{"formula": "KNaBi2", "sg": "P21/c", "xc": "r2SCAN+rVV10", "−Re(ε)/Im(ε) at a wavelength of 555 nm": 0.00, "R at 555 nm [%]": 42, "visible light transmission (VLT) at 10 nm film thickness [%]": 33, "reflectivity difference ΔR between polarisations at λ = 555 nm [points]": 9}